DFT results

Q: What does PET-OMat-S (machine-learned potential) give for ordered In0.8Ga0.2As0.6Sb0.4 [R3m, rhombohedral] (at 6 GPa)?
A: The softest optical mode frequency at q = 0 (negative if unstable) is 19.56 cm⁻¹.